Relaxed structures from a DFT study of trisilylamine adsorbed on bare Ni(111)

They can include metastable forms and reference structures, such as a clean host or a free molecule. Learned potentials proposed many of the starting structures, and made any amorphous part.

A slab (H9NNi64Si3, net moment 47.3 μB), relaxed in r2SCAN+rVV10 with the first 32 atoms held:
77
Lattice="9.8011 0 0 -4.9006 8.488 0 0 0 27" pbc="T T F"
Ni 0 1.415 5
Ni 2.45 1.415 5
Ni 4.901 1.415 5
Ni 7.351 1.415 5
Ni -1.225 3.537 5
Ni 1.225 3.537 5
Ni 3.675 3.537 5
Ni 6.126 3.537 5
Ni -2.45 5.659 5
Ni 0 5.659 5
Ni 2.45 5.659 5
Ni 4.901 5.659 5
Ni -3.675 7.781 5
Ni -1.225 7.781 5
Ni 1.225 7.781 5
Ni 3.675 7.781 5
Ni 1.225 0.707 7.001
Ni 3.675 0.707 7.001
Ni 6.126 0.707 7.001
Ni 8.576 0.707 7.001
Ni 0 2.829 7.001
Ni 2.45 2.829 7.001
Ni 4.901 2.829 7.001
Ni 7.351 2.829 7.001
Ni -1.225 4.951 7.001
Ni 1.225 4.951 7.001
Ni 3.675 4.951 7.001
Ni 6.126 4.951 7.001
Ni -2.45 7.073 7.001
Ni 0 7.073 7.001
Ni 2.45 7.073 7.001
Ni 4.901 7.073 7.001
Ni 1.226 2.104 8.993
Ni 3.686 2.112 8.969
Ni 6.136 2.123 8.972
Ni 8.577 2.102 8.998
Ni 0.008 4.232 8.989
Ni 2.464 4.24 9.002
Ni 4.912 4.237 8.963
Ni 7.353 4.239 8.979
Ni -3.664 6.366 8.99
Ni -1.221 6.359 8.991
Ni 1.246 6.367 9.021
Ni 3.692 6.355 9.015
Ni -4.89 8.479 9.019
Ni -2.447 8.479 8.991
Ni 0.018 8.482 9.005
Ni 2.459 8.479 9.014
Ni 2.49 1.416 10.963
Ni 4.889 1.42 10.971
Ni 7.334 1.435 11.026
Ni -1.194 3.549 10.967
Ni 1.24 3.52 10.972
Ni 3.676 3.497 10.95
Ni 6.143 3.528 10.983
Ni -2.398 5.634 10.985
Ni -0.001 5.625 10.97
Ni 4.945 5.605 10.996
Ni -1.201 7.769 10.963
Ni 3.698 7.763 11.007
Ni 0.013 1.459 11.062
Ni 2.434 5.587 11.075
Ni 1.181 7.746 11.082
Ni -3.594 7.762 11.055
H 6.153 2.187 11.917
H 6.144 4.903 11.911
H -0.285 1.83 12.514
H -3.362 7.445 12.553
H 2.232 5.562 12.687
H 1.063 7.621 12.714
Si 7.182 0.197 12.846
Si 3.805 6.003 12.826
Si 0.372 0.195 12.861
N 3.764 7.757 13.163
H 6.813 0.92 14.089
H 4.191 5.294 14.073
H 0.972 0.61 14.152

A slab (H9NNi64Si3, net moment 36 μB), relaxed in rev-vdW-DF2 with the first 32 atoms held:
77
Lattice="9.8913 0 0 -4.9457 8.5661 0 0 0 27.2484" pbc="T T F"
Ni 0 1.428 5.046
Ni 2.472 1.428 5.046
Ni 4.946 1.428 5.046
Ni 7.419 1.428 5.046
Ni -1.236 3.57 5.046
Ni 1.236 3.57 5.046
Ni 3.709 3.57 5.046
Ni 6.182 3.57 5.046
Ni -2.473 5.711 5.046
Ni 0 5.711 5.046
Ni 2.473 5.711 5.046
Ni 4.946 5.711 5.046
Ni -3.709 7.853 5.046
Ni -1.236 7.853 5.046
Ni 1.236 7.853 5.046
Ni 3.709 7.853 5.046
Ni 1.236 0.714 7.065
Ni 3.709 0.714 7.065
Ni 6.182 0.714 7.065
Ni 8.655 0.714 7.065
Ni 0 2.855 7.065
Ni 2.472 2.855 7.065
Ni 4.946 2.855 7.065
Ni 7.419 2.855 7.065
Ni -1.236 4.997 7.065
Ni 1.236 4.997 7.065
Ni 3.709 4.997 7.065
Ni 6.182 4.997 7.065
Ni -2.473 7.138 7.065
Ni 0 7.138 7.065
Ni 2.473 7.138 7.065
Ni 4.946 7.138 7.065
Ni 2.477 0.002 9.063
Ni -1.231 2.146 9.077
Ni 1.246 2.139 9.071
Ni 3.715 2.141 9.078
Ni 6.185 2.136 9.072
Ni -2.458 4.286 9.099
Ni 0.003 4.278 9.096
Ni 2.474 4.281 9.073
Ni 4.948 4.276 9.076
Ni -3.7 6.416 9.079
Ni -1.234 6.419 9.093
Ni 1.24 6.419 9.102
Ni 3.713 6.417 9.068
Ni -4.943 8.562 9.06
Ni 0.014 8.553 9.084
Ni 2.468 8.553 9.085
Ni -3.729 7.863 11.05
Ni 0.008 1.39 11.057
Ni 2.476 1.415 11.117
Ni 4.971 1.439 11.086
Ni 7.426 1.413 11.06
Ni 1.26 3.536 11.125
Ni 6.174 3.54 11.061
Ni 3.738 3.561 11.126
Ni 0.02 5.699 11.109
Ni 2.516 5.702 11.144
Ni 4.953 5.713 11.083
Ni -1.25 7.874 11.103
Ni 3.741 7.858 11.062
Ni -1.274 3.498 11.164
Ni -2.537 5.698 11.156
Ni 1.268 7.899 11.192
H 3.711 0.697 12.004
H 2.466 2.832 12.019
H 3.757 5.002 12.03
H -1.536 3.446 12.762
H -2.726 5.528 12.756
H 1.145 8.117 12.805
Si 0.043 3.93 12.936
Si -1.513 6.649 12.926
Si 1.54 6.517 12.961
N -0.04 5.694 13.274
H 0.449 3.237 14.197
H 2.334 6.498 14.228
H -1.91 7.362 14.178

A slab (H9NNi64Si3, net moment 38.2 μB), relaxed in vdW-DF2 with the first 32 atoms held:
77
Lattice="10.2343 0 0 -5.1172 8.8632 0 0 0 28.1934" pbc="T T F"
Ni 0 1.478 5.221
Ni 2.558 1.478 5.221
Ni 5.118 1.478 5.221
Ni 7.676 1.478 5.221
Ni -1.279 3.693 5.221
Ni 1.279 3.693 5.221
Ni 3.837 3.693 5.221
Ni 6.397 3.693 5.221
Ni -2.558 5.909 5.221
Ni 0 5.909 5.221
Ni 2.558 5.909 5.221
Ni 5.118 5.909 5.221
Ni -3.837 8.125 5.221
Ni -1.279 8.125 5.221
Ni 1.279 8.125 5.221
Ni 3.837 8.125 5.221
Ni 1.279 0.738 7.31
Ni 3.837 0.738 7.31
Ni 6.397 0.738 7.31
Ni 8.955 0.738 7.31
Ni 0 2.954 7.31
Ni 2.558 2.954 7.31
Ni 5.118 2.954 7.31
Ni 7.676 2.954 7.31
Ni -1.279 5.17 7.31
Ni 1.279 5.17 7.31
Ni 3.837 5.17 7.31
Ni 6.397 5.17 7.31
Ni -2.558 7.386 7.31
Ni 0 7.386 7.31
Ni 2.558 7.386 7.31
Ni 5.118 7.386 7.31
Ni -1.275 2.231 9.393
Ni 1.288 2.231 9.393
Ni 3.844 2.212 9.374
Ni 6.402 2.212 9.374
Ni -2.531 4.44 9.428
Ni 0.006 4.423 9.407
Ni 2.544 4.439 9.428
Ni 5.123 4.427 9.374
Ni -3.818 6.632 9.393
Ni -1.277 6.646 9.407
Ni 1.288 6.645 9.407
Ni 3.828 6.631 9.393
Ni 0.006 8.834 9.428
Ni -5.112 8.859 9.351
Ni -2.536 8.852 9.393
Ni 2.547 8.851 9.393
Ni 0.008 1.422 11.42
Ni 2.568 1.474 11.424
Ni 5.125 1.506 11.435
Ni 7.68 1.474 11.424
Ni 3.875 3.671 11.435
Ni 6.375 3.671 11.435
Ni 0.009 5.902 11.403
Ni 5.124 5.901 11.424
Ni -3.874 8.144 11.418
Ni 3.889 8.144 11.42
Ni -1.295 3.617 11.573
Ni 1.311 3.618 11.572
Ni -2.625 5.917 11.572
Ni 2.639 5.917 11.572
Ni -1.321 8.177 11.572
Ni 1.337 8.175 11.573
H -2.723 5.679 13.149
H 2.746 5.686 13.15
H -1.162 8.38 13.149
H -1.541 3.641 13.154
H 1.565 3.643 13.15
H 1.193 8.377 13.154
Si 0.011 4.095 13.478
Si -1.555 6.806 13.471
Si 1.576 6.805 13.477
N 0.01 5.902 13.604
H 0.016 3.502 14.838
H -2.072 7.105 14.829
H 2.093 7.098 14.836

A slab (H9NNi64Si3, net moment 36 μB), relaxed in rev-vdW-DF2 with the first 32 atoms held:
77
Lattice="9.8913 0 0 -4.9457 8.5661 0 0 0 27.2484" pbc="T T F"
Ni 0 1.428 5.046
Ni 2.472 1.428 5.046
Ni 4.946 1.428 5.046
Ni 7.419 1.428 5.046
Ni -1.236 3.57 5.046
Ni 1.236 3.57 5.046
Ni 3.709 3.57 5.046
Ni 6.182 3.57 5.046
Ni -2.473 5.711 5.046
Ni 0 5.711 5.046
Ni 2.473 5.711 5.046
Ni 4.946 5.711 5.046
Ni -3.709 7.853 5.046
Ni -1.236 7.853 5.046
Ni 1.236 7.853 5.046
Ni 3.709 7.853 5.046
Ni 1.236 0.714 7.065
Ni 3.709 0.714 7.065
Ni 6.182 0.714 7.065
Ni 8.655 0.714 7.065
Ni 0 2.855 7.065
Ni 2.472 2.855 7.065
Ni 4.946 2.855 7.065
Ni 7.419 2.855 7.065
Ni -1.236 4.997 7.065
Ni 1.236 4.997 7.065
Ni 3.709 4.997 7.065
Ni 6.182 4.997 7.065
Ni -2.473 7.138 7.065
Ni 0 7.138 7.065
Ni 2.473 7.138 7.065
Ni 4.946 7.138 7.065
Ni 1.234 2.13 9.072
Ni 3.715 2.131 9.063
Ni 6.196 2.134 9.074
Ni 8.654 2.128 9.076
Ni -2.468 4.277 9.068
Ni 0.008 4.277 9.066
Ni 2.477 4.285 9.078
Ni 4.95 4.274 9.053
Ni -3.703 6.429 9.08
Ni -1.227 6.417 9.073
Ni 1.258 6.427 9.103
Ni 3.713 6.418 9.094
Ni -4.939 8.555 9.097
Ni -2.472 8.555 9.082
Ni 0.017 8.559 9.083
Ni 2.478 8.562 9.109
Ni 3.705 3.531 11.05
Ni 2.488 1.43 11.065
Ni 4.928 1.434 11.081
Ni 1.244 3.54 11.061
Ni -1.206 3.589 11.073
Ni 6.184 3.574 11.09
Ni -2.426 5.692 11.083
Ni -0.007 5.681 11.065
Ni 4.982 5.665 11.093
Ni -1.221 7.843 11.057
Ni 3.728 7.831 11.109
Ni 0.012 1.448 11.152
Ni 7.418 1.462 11.217
Ni 2.447 5.629 11.172
Ni -3.628 7.828 11.174
Ni 1.182 7.818 11.175
H 6.124 2.211 12.025
H 6.207 4.979 12.006
H -1.178 2.207 12.051
H 2.238 5.558 12.785
H -3.461 7.59 12.773
H 1.006 7.59 12.771
Si 3.819 6.018 12.93
Si 7.181 0.115 12.972
Si 0.302 0.177 12.956
N 3.747 7.775 13.275
H 0.697 0.847 14.232
H 6.782 0.796 14.241
H 4.245 5.31 14.175

A slab (H9NNi64Si3, net moment 37.3 μB), relaxed in vdW-DF2 with the first 32 atoms held:
77
Lattice="10.2343 0 0 -5.1172 8.8632 0 0 0 28.1934" pbc="T T F"
Ni 0 1.478 5.221
Ni 2.558 1.478 5.221
Ni 5.118 1.478 5.221
Ni 7.676 1.478 5.221
Ni -1.279 3.693 5.221
Ni 1.279 3.693 5.221
Ni 3.837 3.693 5.221
Ni 6.397 3.693 5.221
Ni -2.558 5.909 5.221
Ni 0 5.909 5.221
Ni 2.558 5.909 5.221
Ni 5.118 5.909 5.221
Ni -3.837 8.125 5.221
Ni -1.279 8.125 5.221
Ni 1.279 8.125 5.221
Ni 3.837 8.125 5.221
Ni 1.279 0.738 7.31
Ni 3.837 0.738 7.31
Ni 6.397 0.738 7.31
Ni 8.955 0.738 7.31
Ni 0 2.954 7.31
Ni 2.558 2.954 7.31
Ni 5.118 2.954 7.31
Ni 7.676 2.954 7.31
Ni -1.279 5.17 7.31
Ni 1.279 5.17 7.31
Ni 3.837 5.17 7.31
Ni 6.397 5.17 7.31
Ni -2.558 7.386 7.31
Ni 0 7.386 7.31
Ni 2.558 7.386 7.31
Ni 5.118 7.386 7.31
Ni 1.266 2.198 9.401
Ni 3.842 2.208 9.358
Ni 6.409 2.215 9.37
Ni 8.962 2.188 9.421
Ni -2.555 4.425 9.374
Ni 0.004 4.424 9.371
Ni 2.561 4.444 9.397
Ni 5.126 4.432 9.367
Ni -1.276 6.639 9.381
Ni 3.845 6.638 9.406
Ni -3.837 6.656 9.405
Ni 1.302 6.655 9.438
Ni -2.565 8.848 9.395
Ni -5.104 8.86 9.414
Ni 0.019 8.854 9.405
Ni 2.563 8.857 9.406
Ni 2.604 1.49 11.425
Ni -1.249 3.706 11.428
Ni 1.281 3.683 11.43
Ni 3.824 3.656 11.41
Ni -0.012 5.881 11.438
Ni -1.259 8.116 11.426
Ni 3.852 8.115 11.43
Ni 5.087 1.498 11.452
Ni 6.411 3.692 11.481
Ni -2.508 5.891 11.463
Ni 5.134 5.861 11.519
Ni 0.019 1.526 11.606
Ni 7.644 1.487 11.553
Ni 2.537 5.83 11.592
Ni -3.751 8.126 11.58
Ni 1.217 8.097 11.596
H 6.36 2.279 12.367
H 6.442 5.141 12.353
H -3.625 7.834 13.14
H -0.168 1.725 13.178
H 2.458 5.895 13.333
H 1.253 8.019 13.347
Si 7.553 0.199 13.42
Si 3.98 6.322 13.407
Si 0.371 0.166 13.489
N 3.943 8.11 13.681
H 4.475 5.662 14.64
H 7.269 0.973 14.654
H 0.958 0.501 14.807
